Calculated properties

When Hf₂ZrSSe₅ (P3m1, no. 156) (uniaxial [0001] strain of -0.5%) is calculated with r²SCAN+rVV10, the average strain perpendicular to the loading direction is 0.031 %. When NbRuSr₂O₆ (P4/mmm, no. 123) (uniaxial [001] strain of -2%) is calculated with PBEsol, the average strain perpendicular to the loading direction is 0.485 %. When ordered Hf₀.₅Zr₀.₅S₂ (P-3m1, no. 164) (uniaxial [1-100] strain of -4.5%) is calculated with PBE+D3(BJ), the average strain perpendicular to the loading direction is 0.832 %. When GaAlNAs (R3m) (+1% uniaxial strain along [0001]) is calculated with PBE, the average strain perpendicular to the loading direction is -0.248 %. We ran PBE on Pd₃Co₅ (P-6m2, no. 187) (uniaxial [0001] strain of +1%) and found that its average strain perpendicular to the loading direction is -0.257 %. When InCdTeSe (P4/mmm, no. 123) (uniaxial [110] strain of +1.5%) is calculated with PBEsol, the average strain perpendicular to the loading direction is -0.312 %. We ran r2SCAN on Mo₄Cr₂NbHf (P4/mmm, no. 123) (uniaxial [001] strain of +1%) and found that its average strain perpendicular to the loading direction is -0.279 %. We ran PBE on LuAuGe (P63mc) (-1% uniaxial strain along [0001]) and found that its average strain perpendicular to the loading direction is 0.206 %. We ran LDA on tetragonal perovskite RuSrO₃ (I4/mcm, no. 140) (uniaxial [110] strain of +2.4%) and found that its average strain perpendicular to the loading direction is -0.732 %. We ran PBE+D3(BJ) on 2H-WSe₂ (P6₃/mmc, no. 194) (uniaxial [0001] strain of -1.5%) and found that its average strain perpendicular to the loading direction is 0.096 %. We ran PBE on ordered AlP₀.₅As₀.₅ (R3m, no. 160) (uniaxial [11-20] strain of -1.5%) and found that its average strain perpendicular to the loading direction is 0.364 %. We ran r2SCAN on ferroelectric NbLiO₃ (R3c, no. 161) (uniaxial [1-100] strain of -3%) and found that its average strain perpendicular to the loading direction is 0.717 %. We ran PBE+D3(BJ) on MoWSSe₃ (P3m1, no. 156) (uniaxial [11-20] strain of -0.8%) and found that its average strain perpendicular to the loading direction is 0.138 %. When TiTa₂C₃ (P-3m1, no. 164) (uniaxial [0001] strain of -3.6%) is calculated with PBE, the average strain perpendicular to the loading direction is 0.900 %. We ran PBE on rhombohedral Sb (R-3m) (-2.25% uniaxial strain along [1-100]) and found that its average strain perpendicular to the loading direction is 0.812 %. We ran PBEsol on AlInCdO₄ (R3m, no. 160) (uniaxial [11-20] strain of +2%) and found that its average strain perpendicular to the loading direction is -0.672 %.